At the r2SCAN+rVV10 level, the etch step (*Si)2(*SiH)CH + H(g) → (*Si)(*SiH)CH2 + *Si• (H• breaking the C-Si back bond, from the C side; C in place of the reacting Si atom) on Si(100)-(2×1), with one H on each dimer atom (1.18 nm² cell) shows a zero-point correction to the reaction energy (from the separated reactants to the product) of 0.27 eV.